Calculated properties

Q: What does SevenNet-0+D3(BJ) (machine-learned potential) give for rhombohedral LiNO3 [R-3c] (+0.5% uniaxial deformation along [1-100])?
A: The strain energy is 0.068 meV per atom and the uniaxial tensile stress (negative in compression) is 0.450 GPa.

Q: What does PET-MAD-S 1.6 (machine-learned potential) give for hexagonal Sc4C2SbAs [P-6m2] ((11-20) biaxial strain, ε∥ = +1%, ε⊥ = 0)?
A: The strain energy is 2.365 meV per atom and the mean in-plane stress (negative in compression) is 2.157 GPa.

Task: estimate the PBEsol result for orthorhombic SnSi2O6 [C222] ((001) in-plane biaxial strain of +1.2%).
Answer: strain energy 1.158 meV per atom and mean in-plane stress (negative in compression) 1.080 GPa

Task: estimate the r2SCAN result for tetragonal RuAl2 [I4/mmm] (uniaxial [110] strain of +2%, laterally clamped).
Answer: strain energy 5.846 meV per atom and uniaxial tensile stress (negative in compression) 6.801 GPa

Q: What does PET-OMat-S (machine-learned potential) give for monoclinic RbKCu4Cl4I2 [Pm] ((100) in-plane biaxial strain of +4.5%)?
A: The strain energy is 4.286 meV per atom and the mean in-plane stress (negative in compression) is 0.407 GPa.

Q: What does WC give for hexagonal ordered Si0.5Sn0.5 [P63mc] ((0001) biaxial strain, ε∥ = +3%, ε⊥ = 0)?
A: The strain energy is 21.63 meV per atom and the mean in-plane stress (negative in compression) is 3.898 GPa.

Q: What does MACE-MPA-0 (machine-learned potential) give for rhombohedral ordered Sn0.6Si0.4 [R-3m] ((0001) in-plane biaxial strain of +2%)?
A: The strain energy is 6.296 meV per atom and the mean in-plane stress (negative in compression) is 1.673 GPa.

Task: estimate the PET-OMat-S (machine-learned potential) result for orthorhombic IrCo3Ni [Imm2] ((010) in-plane biaxial strain of -2%).
Answer: strain energy 7.766 meV per atom and mean in-plane stress (negative in compression) -5.585 GPa

Q: What does r2SCAN give for monoclinic Ca4Sn2S3O5 [Pm] ((001) in-plane biaxial strain of -1%)?
A: The strain energy is 1.884 meV per atom and the mean in-plane stress (negative in compression) is -1.585 GPa.

Task: estimate the rev-vdW-DF2 result for monoclinic Ac4SiGeI4 [P2/m] ((001) in-plane biaxial strain of +1.2%).
Answer: strain energy 2.080 meV per atom and mean in-plane stress (negative in compression) 0.692 GPa

Q: What does MACE-MPA-0 (machine-learned potential) give for cubic Ag [Im-3m] (uniaxial [001] strain of +3.6%, laterally clamped)?
A: The strain energy is 5.028 meV per atom and the uniaxial tensile stress (negative in compression) is 2.307 GPa.

Task: estimate the r2SCAN result for monoclinic KH2PO3Se [Cm] (applied [100]–[010] shear of +3.6%).
Answer: strain energy 1.397 meV per atom and tangential stress 0.826 GPa

Task: estimate the PET-MAD-S 1.6 (machine-learned potential) result for InAl2 [P-3m1] (-3% biaxial strain in the (0001) plane, other dimensions held).
Answer: strain energy 18.06 meV per atom and mean in-plane stress (negative in compression) -5.625 GPa

Q: What does PBEsol give for tetragonal Pt4NiCu5 [P4/mmm] ((001) biaxial strain, ε∥ = +2%, ε⊥ = 0)?
A: The strain energy is 13.76 meV per atom and the mean in-plane stress (negative in compression) is 8.522 GPa.

Task: estimate the GAM result for tetragonal TiNi5Cu2 [I4/mmm] ((001) in-plane biaxial strain of +1.6%).
Answer: strain energy 1.361 meV per atom and mean in-plane stress (negative in compression) 1.683 GPa

Q: What does mBEEF give for trigonal Mg2LaAs2 [P-3m1] ((0001) in-plane biaxial strain of +4.5%) (remark: doubtful)?
A: The strain energy is 31.76 meV per atom.